crystal, system, functional, remark, smallest-magnitude principal value of the ¹⁷O hyperfine tensor [MHz], oxygen-17 hyperfine interaction tensor eigenvalue with the middle absolute value [MHz], ¹⁷O A-tensor eigenvalue of largest magnitude [MHz], core spin-polarisation contribution to A_iso(¹⁷O) [MHz]
θ-aluminum oxide, "(F_O–Hᵢ) defect complex, charge -1, spin 1/2, on the O site with 3 Al at a mean 1.83 Å, about C1 symmetry, nucleus: O with 3 Al at 1.76 to 1.79 Å, 1.76 Å from the atom with the most spin", HSE06 hybrid DFT, this charge is never the stable one, -130, -131, -162, 5.89